Computed values

LDA predicts that a neutral Ge-site vacancy (V_Ge) (next to 1 Ge and 3 Si) in ordered Si₀.₅Ge₀.₅ [#40] (germanium-rich, 32 atoms/cell) (remark: doubtful: a label or description may not fit the structure that was computed) has a formation enthalpy of 2.67 eV.
PBE predicts that a two-dimensional structure of Cr1 Ge1 Te3 has an IP of 4.96 eV.
PW91 gives Ge7 Si4 Sn1 [#8] a computed electronic gap between occupied and empty levels of 0.000 eV.
PBE+D3(BJ) predicts that Bi at the W position (Bi_W) (next to 3 S and 3 Se) in ordered WS₁.₅Se₀.₅ [#156] (on 1 of 8 sublattice sites) has an a-axis length of 3.277 Å, a cell parameter along the c axis of 12.20 Å, an average of the 6 shortest interatomic distances from the doping site of 2.690 Å and a change in cell volume per atom of 5.115 %.
MACE-MPA-0 (machine-learned potential) gives HfMoC [P3m1] an average volume per atom of 13.7 Å3/atom.
PBE+D3(BJ) gives a two-dimensional structure of Se4 Sn1 Zr1 [#10] (thickness of 2 layers) an energy of cleavage of 0.41 J m-2.
r2SCAN predicts that the (100) facet of Hf1 O4 Si1 [#113] (slab thickness = 9.0 Å) has a surface formation energy of 0.63 J m-2.
PET-OMat-S (machine-learned potential) gives ordered InSb₀.₂₅As₀.₂₅P₀.₅ [#111] a G_VRH of 26.14 GPa, a VRH-averaged elastic modulus E of 66.45 GPa, a frequency of the highest optical mode at Γ in the computed cell of 277.1 cm-1, a ΔH_mix relative to In₄Sb₃As (P4̄3m) and In₄AsP₃ (P4̄3m) of 26.54 meV/atom, a Poisson's ratio from the Hill-averaged bulk and shear moduli of 0.271 and a Vickers hardness (empirical model) of 3.947 GPa.